Simulation summary

Task: estimate the r2SCAN shifted to the HSE06 gap result for Rb$_{2}$SiH$_{4}$ (P2$_{1}$/m).
Answer: direct absorption onset at α = 1 μm⁻¹ 3.83 eV, computed absorption onset relative to the band gap 0.09 eV, direct absorption onset at α = 10 μm⁻¹ 3.96 eV, direct absorption coefficient at 589 nm 0.00 per μm and photovoltaic efficiency limit of a 0.5 μm film from direct optical transitions 0.2 %

Task: estimate the r2SCAN+rVV10 shifted to the HSE06 gap result for FrB3H8 (Cmcm).
Answer: direct absorption onset at α = 1 μm⁻¹ 7.38 eV, computed absorption onset relative to the band gap 0.27 eV, direct absorption onset at α = 10 μm⁻¹ 7.46 eV, direct absorption coefficient at 589 nm 0.00 per μm and photovoltaic efficiency limit of a 0.5 μm film from direct optical transitions 0.0 %

Q: What does r2SCAN shifted to the HSE06 gap give for Pr6Si4S17 (P-1) (remark: 4f levels left out)?
A: The direct absorption onset at α = 1 μm⁻¹ is 3.60 eV, the computed absorption onset relative to the band gap is 0.13 eV, the direct absorption onset at α = 10 μm⁻¹ is 4.00 eV, the direct absorption coefficient at 589 nm is 0.00 per μm and the photovoltaic efficiency limit of a 0.5 μm film from direct optical transitions is 0.9 %.

Task: estimate the r2SCAN+rVV10 shifted to the HSE06 gap result for C$_{18}$H$_{14}$Br$_{4}$N$_{2}$O$_{6}$ (P-1).
Answer: direct absorption onset at α = 1 μm⁻¹ 3.03 eV, computed absorption onset relative to the band gap 0.10 eV, direct absorption onset at α = 10 μm⁻¹ 4.37 eV, direct absorption coefficient at 589 nm 0.00 per μm and photovoltaic efficiency limit of a 0.5 μm film from direct optical transitions 1.8 %